According to r2SCAN+rVV10, C4H6HgN8S2 in P2_1/c has a principal component of the electric field gradient at the mercury site of -52.4 ×10²¹ V/m², an asymmetry parameter of the electric field gradient at Hg of 0.44, a size of the Hg NMR quadrupolar coupling C_Q of 490 MHz and a highest nuclear quadrupole resonance frequency of mercury of 253 MHz. According to r²SCAN, Au1 Ga1 Y2 in P4/mmm has a principal component of the electric field gradient at the gold site of 1.96 ×10²¹ V/m², an asymmetry parameter of the electric field gradient at Au of 0.00, a size of the Au NMR quadrupolar coupling C_Q of 25.9 MHz and a highest nuclear quadrupole resonance frequency of gold of 12.9 MHz. At the r2SCAN+rVV10 level, Au1 Rb1 Se1 in Pmma shows a principal component of the electric field gradient at the gold site of -43.6 ×10²¹ V/m² and an asymmetry parameter of the electric field gradient at Au of 0.42. According to r²SCAN, Au1 Co4 Sc5 in P4/mmm has a principal component of the electric field gradient at the gold site of -23.0 ×10²¹ V/m², an asymmetry parameter of the electric field gradient at Au of 0.00, a size of the Au NMR quadrupolar coupling C_Q of 305 MHz and a highest nuclear quadrupole resonance frequency of gold of 152 MHz. According to r²SCAN, Au1 La1 Pd1 Sn2 in I-4m2 has a principal component of the electric field gradient at the gold site of -3.56 ×10²¹ V/m², an asymmetry parameter of the electric field gradient at Au of 0.00, a size of the Au NMR quadrupolar coupling C_Q of 47.1 MHz and a highest nuclear quadrupole resonance frequency of gold of 23.6 MHz. At the r2SCAN+rVV10 level, ordered Mg0.25Hg0.75Br2 in R-3m shows a principal component of the electric field gradient at the mercury site of 3.15 ×10²¹ V/m² and an asymmetry parameter of the electric field gradient at Hg of 0.12. At the r²SCAN level, Au2 Hf1 Pt5 in I4/mmm shows a principal component of the electric field gradient at the gold site of 2.37 ×10²¹ V/m² and an asymmetry parameter of the electric field gradient at Au of 0.00. At the r²SCAN level, Ir1 Mg1 O6 Sr1 in P312 shows a principal component of the electric field gradient at the iridium site of -6.49 ×10²¹ V/m², an asymmetry parameter of the electric field gradient at Ir of 0.00, a size of the Ir NMR quadrupolar coupling C_Q of 128 MHz and a highest nuclear quadrupole resonance frequency of iridium of 64.0 MHz. According to r²SCAN, Be1 Fe1 Pt2 in P4/mmm has a principal component of the electric field gradient at the platinum site of 8.35 ×10²¹ V/m² and an asymmetry parameter of the electric field gradient at Pt of 0.00. At the r²SCAN level, Pd5Pt2 in C2/m shows a principal component of the electric field gradient at the platinum site of -0.57 ×10²¹ V/m² and an asymmetry parameter of the electric field gradient at Pt of 0.03. At the r²SCAN level, Ga2 Na1 Pt2 in P4/mbm shows a principal component of the electric field gradient at the platinum site of -22.7 ×10²¹ V/m² and an asymmetry parameter of the electric field gradient at Pt of 0.41. According to r²SCAN, BaCa2IrO5 in Immm has a principal component of the electric field gradient at the iridium site of 13.6 ×10²¹ V/m², an asymmetry parameter of the electric field gradient at Ir of 0.13, a size of the Ir NMR quadrupolar coupling C_Q of 268 MHz and a highest nuclear quadrupole resonance frequency of iridium of 135 MHz. At the r²SCAN level, Ta3Nb3Au in P-1 shows a principal component of the electric field gradient at the gold site of 8.73 ×10²¹ V/m², an asymmetry parameter of the electric field gradient at Au of 0.64, a size of the Au NMR quadrupolar coupling C_Q of 115 MHz and a highest nuclear quadrupole resonance frequency of gold of 61.5 MHz. According to r²SCAN, Ag1 Pt6 Zn10 in P-31m has a principal component of the electric field gradient at the platinum site of -13.6 ×10²¹ V/m² and an asymmetry parameter of the electric field gradient at Pt of 0.01. At the r2SCAN+rVV10 level, NiPtTe4 in P2/m shows a principal component of the electric field gradient at the platinum site of 7.10 ×10²¹ V/m² and an asymmetry parameter of the electric field gradient at Pt of 0.30. According to r²SCAN, Ag1 Au1 Pt2 in P4mm has a principal component of the electric field gradient at the gold site of 2.68 ×10²¹ V/m², an asymmetry parameter of the electric field gradient at Au of 0.00, a size of the Au NMR quadrupolar coupling C_Q of 35.5 MHz and a highest nuclear quadrupole resonance frequency of gold of 17.7 MHz.